First-principles data

Ti₂Ir₃Rh₃ (P6̄m2, no. 187) was studied in HISS, where its density of states N(E) averaged over approximately E_F ± 0.4 eV equals 0.536 states/eV per atom.

Within HISS, a neutral Sn vacancy (next to 2 Ge and 2 Si) in Sn2Ge5Si (Pm) (32-atom cell) is found to have a density of states N(E) averaged over approximately E_F ± 0.4 eV of 0.173 states/eV per atom.

Within TPSS, ScTiIr (P31m, no. 157) is found to have a density of states N(E) averaged over approximately E_F ± 0.4 eV of 1.077 states/eV per atom.

Within r²SCAN, Li substituting for Al in MnAl (Pm-3m) (1 in 16) is found to have a density of states N(E) averaged over approximately E_F ± 0.4 eV of 0.496 states/eV per atom, a DOS spin polarization near E_F of -35.08 %, a total spin magnetic moment of the cell of 52.33 Bohr magnetons and a max. atomic spin moment m_s of 3.455 Bohr magnetons.

Within r2SCAN+SOC, a neutral Zr vacancy (17-fold site) in Zr5Sn3C (P63/mcm) (36-atom cell) (remark: doubtful: the average over energy may be far from the value at the Fermi level itself, and can even change the other way) is found to have a density of states N(E) averaged over approximately E_F ± 0.4 eV of 0.543 states/eV per atom.

A Cu substitutional on Au in Ba₂CaAu (P4/mmm, no. 123) (substitution level 1/8) was studied in r2SCAN+SOC, where its density of states N(E) averaged over approximately E_F ± 0.4 eV equals 0.977 states/eV per atom.

A Ti substitutional on In in blue gold (AuIn₂) (25% Ti-doped) was studied in PBEsol, where its density of states N(E) averaged over approximately E_F ± 0.4 eV equals 0.510 states/eV per atom.

A neutral Cu vacancy (site 2 of 2) in NbCu2 (P63/mmc) (36-atom cell) was studied in r²SCAN, where its density of states N(E) averaged over approximately E_F ± 0.4 eV equals 1.079 states/eV per atom.